First-principles data

When C₅H₁₁N₃S [P2₁/c, monoclinic] is calculated with HSE06 hybrid DFT, the computed band gap is 4.00 eV.